Simulation summary

r²SCAN molecular dynamics gives one impact of a neutral 50 eV Ar atom on bare Cu(111) (incident along the normal, aimed at a point 0.1 Å from the middle of the widest gap between the top atoms, on a line that passes 1.36 Å from Cu at the top and 1.47 Å from Cu at the top, slab at 0 K) (remark: not checked against measurements; one trajectory, not a mean) a final count N_broken of broken slab bonds of 0.00.